DFT results

V_O near the interfaces of a HfO₂/SiO₂ bilayer on Si(110), 1.2 Å into the amorphous SiO2 from interface 1, the upper (110) face of Si against SiO2, at a site bonded to 2 Si by TASK (remark: one site in one model; one charge is only metastable; the defect moves or rebonds away from this site; the same calculation in HSE06 missed its lab check) → transition level above valence band of Si (+2/0) -0.76 eV, transition level above valence band of Si (0/-1) 1.22 eV
near-interface N vacancy in Si₃N₄/Si(001), 3.7 Å into the amorphous Si3N4 from interface 1 by TASK (remark: one site in one model; the same calculation in HSE06 missed its lab check) → transition level above valence band of Si (+1/0) 0.27 eV, transition level above valence band of Si (0/-1) 0.53 eV
H interstitial near the SiO₂/Si(001) interface (model 3), 1.3 Å into the amorphous SiO2 from interface 1, bonded to 1 Si at charge +1, bonded to 1 Si at charge -1 by TASK (remark: one site in one model; one charge is only metastable; its rebonding leaves an atom further out short of a bond; the same calculation in HSE06 missed its lab check) → transition level above valence band of Si (+1/-1) 1.09 eV
interstitial oxygen near the interface between HfO₂ and Si(001), 0.9 Å into the amorphous HfO2 from interface 2, the lower (001) face of Si against HfO2, bonded to 1 Hf + 1 Si at charge 0, bonded to 1 Hf + 1 Si at charge -2 by TASK (remark: one site in one model; one charge is only metastable; its rebonding leaves an atom further out short of a bond; the defect moves or rebonds away from this site; the same calculation in HSE06 missed its lab check) → transition level above valence band of Si (0/-1) 3.19 eV